Computed values

Ni3PtFe3Mn (space group P4mm, No. 99) by PBEsol → DOS near E_F (about ±0.2 eV) 0.797 states/eV per atom, spin polarization near the Fermi level -33.02 %, Voigt–Reuss–Hill shear modulus 96.19 GPa, isotropic Young's modulus in the Voigt–Reuss–Hill (VRH) scheme 248.3 GPa, single-crystal elastic constant C11 353.2 GPa, single-crystal elastic constant C12 60.18 GPa
Al2Cu (space group P21/m), (010) surface, 5.6 Å film by r²SCAN+D4 → DOS near E_F (about ±0.2 eV) 0.356 states/eV per atom
BaPt4Si4 (space group I4/m), (100) surface, 4.2 Å film by r2SCAN → DOS near E_F (about ±0.2 eV) 0.532 states/eV per atom
Sn3HgSbAs (100) (space group P21/m, No. 11), 8.7 Å film by BEEF-vdW → DOS near E_F (about ±0.2 eV) 0.367 states/eV per atom
Ni3Co (11-20) (space group P-6m2, No. 187), 4.9 Å film by r2SCAN → DOS near E_F (about ±0.2 eV) 0.887 states/eV per atom, spin polarization near the Fermi level -72.72 %, maximum local spin moment 2.121 μ_B
Pt2HfScSr (100) (space group I-4m2, No. 119), 6.8 Å film by r²SCAN+SOC → DOS near E_F (about ±0.2 eV) 0.793 states/eV per atom
Pd5Ir (11-20) (space group P-6m2, No. 187), 4.1 Å film by PBEsol → DOS near E_F (about ±0.2 eV) 1.904 states/eV per atom
TiRu5Si4 (space group P4/mmm), (101) surface, 8.6 Å film by HISS → DOS near E_F (about ±0.2 eV) 0.285 states/eV per atom
Ru5Nb3Ti2 (100) (space group C2/m, No. 12), 19.4 Å film by HSE06 → DOS near E_F (about ±0.2 eV) 0.478 states/eV per atom
PdRhY2 (110) (space group Fm-3m, No. 225), 7.3 Å film by HSE06 (remark: doubtful) → DOS near E_F (about ±0.2 eV) 0.625 states/eV per atom
HfRu2Si2 (space group I4/mmm), (100) surface, 8.1 Å film by r²SCAN-L → DOS near E_F (about ±0.2 eV) 0.560 states/eV per atom
Ac2Cu2O5 (space group C2/m), (001) surface, 9.8 Å film by PBEsol → DOS near E_F (about ±0.2 eV) 0.218 states/eV per atom
CrV8 (100) (space group I4/mmm, No. 139), 4.4 Å film by LDA → DOS near E_F (about ±0.2 eV) 0.992 states/eV per atom
Rh2NdGe2 (space group I4/mmm, No. 139) by HSE06 → DOS near E_F (about ±0.2 eV) 0.974 states/eV per atom, spin polarization near the Fermi level 70.04 %, maximum local spin moment 3.491 μ_B [measured: ordered moment 3.02 μB (for Nd)]
In3Ni7 (space group C2/m, No. 12) by BLYP (remark: doubtful: the average over energy may be far from the value at the Fermi level itself, and can even change the other way) → DOS near E_F (about ±0.2 eV) 0.714 states/eV per atom
AlSr (11-20) (space group R-3m, No. 166), 8.9 Å film by HSE06 → DOS near E_F (about ±0.2 eV) 0.776 states/eV per atom
In7Pd2Sc (100) (space group I4/mmm, No. 139), 4.5 Å film by BEEF-vdW → DOS near E_F (about ±0.2 eV) 0.721 states/eV per atom
monoclinic Co2NiSe4 (001) (space group C2/m, No. 12), 15.8 Å film by r2SCAN → DOS near E_F (about ±0.2 eV) 0.792 states/eV per atom
ZrCo2Ni4 (space group I4/mmm), (101) surface, 11.0 Å film by HSE06 → DOS near E_F (about ±0.2 eV) 0.369 states/eV per atom, spin polarization near the Fermi level -20.00 %, maximum local spin moment 2.307 μ_B
CaPdBi, (110) film, about 7 Å thick, with La for the outermost Ca by LDA → DOS near E_F (about ±0.2 eV) 0.707 states/eV per atom
AlAgYLa (110) (space group F-43m, No. 216), 5.2 Å film by PBEsol (remark: doubtful) → DOS near E_F (about ±0.2 eV) 1.324 states/eV per atom
AgSc3Mg4 (110) (space group P4/mmm, No. 123), 9.8 Å film by HSE06 → DOS near E_F (about ±0.2 eV) 0.676 states/eV per atom
Cd5HgO6 (space group C2/m), (010) surface, 15.0 Å film by r2SCAN → DOS near E_F (about ±0.2 eV) 0.141 states/eV per atom
Au2Sb (11-20) (space group P63/mmc, No. 194), 10.4 Å film by r2SCAN (remark: doubtful) → DOS near E_F (about ±0.2 eV) 0.524 states/eV per atom